DFT results

With DD-RSH-CAM, we obtain for Pb substituting for Al (Pb_Al) in Al8 As7 Sb1 [F-43m, cubic] (an ordered alloy, on the 16e site with 4 As neighbours at a mean 2.48 Å) (remark: spin-orbit coupling matters here, and is left out; this method missed its lab check) an ε(0/+1) − Ev of 1.31 eV and an Ec − ε(0/+1) of 0.48 eV.
Calculations on CO_S substitutional complex in monolayer 1T-HfS2 without substrate with rev-vdW-DF2 (remark: such values missed their lab check) yield an ε(−2/−1) − Ev of 1.04 eV, an Ec − ε(−2/−1) of 0.18 eV and a Fermi-level position of the -1/-2 charge-state transition, with the vacuum level as zero of -5.48 eV.
Calculations on Rh substituting for Al (Rh_Al) in Al3 Ga1 P4 [P-43m, cubic] (an ordered alloy) with DD-RSH-CAM (remark: less sure for a partly filled d or f shell) yield an ε(0/+1) − Ev of 0.83 eV, an Ec − ε(0/+1) of 1.63 eV, an ε(−1/0) − Ev of 1.20 eV and an Ec − ε(−1/0) of 1.26 eV.
Calculations on Sn substituting for Mg (Sn_Mg) in Mg1 Se8 Zn7 [F-43m, cubic] (an ordered alloy) with DD-RSH-CAM yield an ε(+1/+2) − Ev of 1.84 eV, an Ec − ε(+1/+2) of 1.36 eV, an ε(0/+1) − Ev of 2.10 eV and an Ec − ε(0/+1) of 1.11 eV.
Calculations on Sb on Hf's site in HfZrO4 [Pc] (net spin 0 μB at charge +1 and 1 μB at charge 0) with HSE (remark: one charge is never the lowest (negative U)) yield an ε(0/+1) − Ev of 3.59 eV and an Ec − ε(0/+1) of 2.03 eV.
With HSE, we obtain for a complex of an O vacancy and Sc substituting for Hf (V_O–Sc_Hf) in monoclinic hafnium oxide (on the O site with 3 Hf neighbours at a mean 2.08 Å, net spin 0 μB at charge +1 and 1 μB at charge 0, in a metastable form at charge 0) an ε(0/+1) − Ev of 4.10 eV and an Ec − ε(0/+1) of 1.62 eV.
With DD-PBE0 on r²SCAN geometries, we obtain for an extra Ga atom in amorphous Ta2O5 (mean over cells' lowest sites) (remark: not checked against measurements; a learned potential made the glass; a charge between them is left out, as it didn't stay on the guest) an ε(+1/+3) − Ev of 3.87 eV.
With DD-RSH-CAM, we obtain for Rh on Sc's site in cubic Sc2O3 [Ia-3] (on the 8a site with 6 O neighbours at a mean 2.12 Å) (remark: less sure for a partly filled d or f shell; the host's gap may be too wide) an ε(−2/−1) − Ev of 5.08 eV, an Ec − ε(−2/−1) of 2.20 eV, an ε(−4/−2) − Ev of 6.71 eV and an Ec − ε(−4/−2) of 0.57 eV.